## La4AsSe3 [Pm-3m]
r²SCAN+rVV10 results
As 4p-band center vs. E_F (occupied states): -2.74 eV
4p-projected electron count per Se site in the occupied bands: 4.4
Se 4p-band center vs. E_F (occupied states): -4.42 eV

## Ac4SiS3 [#139]
r²SCAN+rVV10 results
S 3p-band center vs. E_F (occupied states): -4.49 eV

## VGeAs [#129]
DFT-r2SCAN results
As 4s-band center vs. E_F (occupied states): -11.29 eV
4p-projected electron count per As site in the occupied bands: 3.5
As 4p-band center vs. E_F (occupied states): -3.72 eV

## InTe3 [#63]
r²SCAN+rVV10 results
Te 5p-band center vs. E_F (occupied states): -3.12 eV